| Crystal | Space group | Case | Functional | Remark | ¹³C isotropic hyperfine parameter a<sub>iso</sub> [MHz] | ¹³C anisotropic hyperfine parameter b (A∥ = a + 2b) [MHz] | N↑ − N↓ in the atom's Voronoi cell [electrons] | Spin-up minus spin-down s occupation in the atom's PAW sphere [electrons] | p contribution to the site's PAW-sphere spin magnetisation [electrons] |
|---|---|---|---|---|---|---|---|---|---|
| 4H-silicon carbide | - | As–H defect pair (As<sub>Si</sub>–H<sub>i</sub>), 4H polytype, charge +1, spin 1/2, on the quasi-cubic site of Si, about Cs symmetry, nucleus: C with 1 H at 1.13 Å and 3 Si at 1.87 to 1.88 Å, 2.38 Å from the atom with the most spin | DFT-HSE06 | this charge is never the stable one | 177 | 1.16 | 0.066 | 0.023 | 0.004 |
| carbon (C) | Fd-3m | C self-interstitial (C<sub>i</sub>), charge +1, spin 1/2, about D2 symmetry, nucleus: C with 4 C at 1.50 to 1.55 Å, 3.53 Å from the atom with the most spin, mean of 4 alike | DFT-HSE06 | - | 9.60 | 1.20 | 0.009 | 0.001 | 0.004 |